Calculated properties

formula	system	theory	remark	result
(101) surface of α-cristobalite SiO2 with 4.9 Q³ silanols/nm²	band of the O-H stretch of OH bonded to Si (one mode per cell) at the reacting site after the step O-HfI3* + H2O → O-HfI2(OH)* + HI (earlier: HfI4 binds at O-H and loses I as HI), simulation cell of 1.6 nm²	r2SCAN+rVV10	the product may have lower forms	bond length averaged over the stretching bonds 0.962 Å; Cartesian interatomic force constant along the bond 50.0 eV/Å²
NH2/NH-terminated β-Si3N4(0001) (6.0 NH2 nm⁻², 6.0 NH nm⁻²)	band of the Si-N stretch of NH2 bonded to Si (mixed with the motion of the slab's own bonds; 9 modes per cell), simulation cell of 1.5 nm²	r2SCAN+rVV10	-	bond length averaged over the stretching bonds 1.728 Å; Cartesian interatomic force constant along the bond 20.2 eV/Å²; proportion of the band due to the named motion 78 %